Task: estimate the DFT-r2SCAN result for lithium on the gallium site at the undissociated basal-plane screw dislocation in GaN (gallium nitride) [P6_3mc] (Burgers vector 1/3⟨11-20⟩, line along ⟨11-20⟩, core structure: shuffle set, in the middle of a six-membered ring, one defect per 12.7 Å of line).
Answer: nearest-neighbor distance of Li at the dislocation core, charge state -2 1.95 Å, Löwdin charge on Li at the dislocation core in charge state -2 0.80 e, separation between the most favourable binding site and the centre of the dislocation core in charge state -2 2.0 Å and ΔV/V (Voronoi) of its most favorable site in the clean core (q = -2) 0.2 %